| compound | space group | system | theory | remark | substitution energy E_sub [eV] |
|---|---|---|---|---|---|
| Zr2TiSnTe8 | P2/m | Se substituting for Te (next to 1 Sn, 1 Ti and 1 Zr), 1 in 16 | r²SCAN+D3(BJ) | - | -0.60 |
| triclinic Ga3BAs4 | P1 | B-site Te (TeB), substitution level 1/4 | PBEsol | - | 0.79 |
| phi-Mn3Al10 | - | Al-site Ni (NiAl) (12-fold site), substitution level 1/20 | vdW-DF2 | doubtful: it includes the strain energy of another functional's geometry | -0.14 |
| tetragonal In4AlN5 | I-4m2 | N-site O (ON) (site 3 of 3), substitution level 1/25 | SevenNet-0 (machine-learned potential) | - | -2.86 |
| In4GaP2Sb3 | P1 | Zn substituting for In (site 1 of 4), 1 in 16 | r²SCAN+D4+SOC | doubtful: it includes the strain energy of another functional's geometry | 0.30 |
| 4H-tin(IV) sulfide | - | S-site Te (TeS) (site 2 of 2), substitution level 1/16 | HSE06+D3(BJ) | - | 1.06 |
| monoclinic CdSn3O4 | P21/m | O-site N (NO) (site 1 of 4), substitution level 1/16 | rVV10 | - | 3.93 |
| cubic BeZn3Se4 | P-43m | Se-site As (AsSe), substitution level 1/16 | r²SCAN+D4 | - | 2.29 |
| tetragonal zinc orthotitanate | - | Zn-site Cu (CuZn) (6-fold site), substitution level 1/8 | r2SCAN | - | 1.97 |
| tetragonal CaPd2Au4 | I4/mmm | Au-site Cd (CdAu), substitution level 1/16 | r2SCAN | - | -0.25 |
| hcp elemental silver | P63/mmc | Zr on a lattice site (ZrAg), substitution level 1/36 | MS0 | doubtful: it includes the strain energy of another functional's geometry | -0.05 |
| Cd4S3Te | R3m | As substituting for S (site 2 of 3), 1 in 12 | r²SCAN+rVV10 | - | 2.16 |
| trigonal K2PdNiH6 | P-3m1 | Ni-site Cu (CuNi), substitution level 1/6 | HSE06 | - | 1.36 |
| cubic In3P2O8 | I-43d | P-site Si (SiP), substitution level 1/8 | HSE06 | doubtful: it includes the strain energy of another functional's geometry | 1.16 |
| L12 AuCu3 | Pm-3m | Cu-site vanadium, substitution level 1/24 | HSE06 | doubtful: it includes the strain energy of another functional's geometry | 0.21 |
| rhombohedral LN | R3c | Nb-site Bi (BiNb), substitution level 1/8 | BLYP | doubtful: it includes the strain energy of another functional's geometry | 7.92 |
| orthorhombic Ba4AgAuO6 | Cmcm | O-site P (PO) (site 3 of 3), substitution level 1/12 | HSE06 | doubtful: it includes the strain energy of another functional's geometry | 4.32 |
| Ga6AlAs7 | I-4m2 | P substituting for As (site 4 of 4), 1 in 14 | r2SCAN | - | -0.14 |
| monoclinic Zr4Ta2C5 | C2/m | C-site Ge (GeC) (site 2 of 3), substitution level 1/15 | MACE-MPA-0 (machine-learned potential) | - | 2.96 |
| Pd2Cu3 | C2/m | Ni substituting for Pd, 1 in 12 | r2SCAN | - | 0.53 |
| tetragonal Ba2IrO4 | I4/mmm | Ir-site Sc (ScIr), substitution level 1/5 | r2SCAN | doubtful: it includes the strain energy of another functional's geometry | -8.44 |
| tetragonal BeHg3Te4 | I-42m | Hg-site Au (AuHg) (site 2 of 2), substitution level 1/12 | HSE06 | doubtful: it includes the strain energy of another functional's geometry | 0.91 |
| orthorhombic Sc2ZrNi4Si4 | Immm | Si-site Ga (GaSi) (6-fold site), substitution level 1/16 | r²SCAN+rVV10 | - | 0.96 |
| tetragonal Ti2Ag | I4/mmm | Ti-site Au (AuTi), substitution level 1/18 | PBEsol | - | -0.22 |